Computed values

We ran r2SCAN on Ca₂C (Fm-3m) and found that its net magnetic moment μ is 0.0 Bohr magnetons per atom.

When Fe₆Mn₆Si₅ (I4/mmm) is calculated with PBE, the net magnetic moment μ is 0.6 Bohr magnetons per atom.

When Cu₃Mn₃GeAs₂ (Pmmn) is calculated with r2SCAN, the net magnetic moment μ is 0.0 Bohr magnetons per atom.

We ran r2SCAN on PbHgK₂ (Cmcm) and found that its net magnetic moment μ is 0.0 Bohr magnetons per atom.

When BrCl (Cmcm) is calculated with r2SCAN+D4, the net magnetic moment μ is 0.0 Bohr magnetons per atom.

We ran r2SCAN on AuCuBaO₄ (C2/m) and found that its net magnetic moment μ is 0.0 Bohr magnetons per atom.

When YPt2Al2 (P4/nmm) is calculated with PBE, the net magnetic moment μ is 0.0 Bohr magnetons per atom.

When PbTh (P2₁3) is calculated with r2SCAN, the net magnetic moment μ is 0.2 Bohr magnetons per atom.

When FeMn₂Ta₂ (I4/mmm) is calculated with r2SCAN, the net magnetic moment μ is 0.0 Bohr magnetons per atom.

When Cr₃LaO₆ (R3) is calculated with PBE, the net magnetic moment μ is 0.0 Bohr magnetons per atom.

When Cs2RhPb4 (I4/mcm) is calculated with r2SCAN, the net magnetic moment μ is 0.0 Bohr magnetons per atom.

When GaNi₃Nb₂ (P6₃/mmc) is calculated with PBE, the net magnetic moment μ is 0.0 Bohr magnetons per atom.

When Be₂TaScB₂ (P-6m2) is calculated with r2SCAN, the net magnetic moment μ is 0.0 Bohr magnetons per atom.

When MgWO4 (C2/m) is calculated with PBE, the net magnetic moment μ is 0.0 Bohr magnetons per atom.

When GaLi₂ (Cmcm) is calculated with r2SCAN, the net magnetic moment μ is 0.0 Bohr magnetons per atom.

We ran r2SCAN on V₂NaBr₂Cl₄ (Pnn2) and found that its net magnetic moment μ is 0.6 Bohr magnetons per atom.